Crystal, Symmetry, System, Functional, Total magnetic moment of the cell with one extra Cd atom relative to the pristine cell [μB]
cubic CuGa5O8, F-43m, Cd at an interstitial site, r2SCAN meta-GGA, 0.00